Simulation summary

[Boltzmann equation in r²SCAN] tetragonal RbHI₂ (I4/mcm, #140): mean relative phonon linewidth at 300 K (r2SCAN) = 14.5 %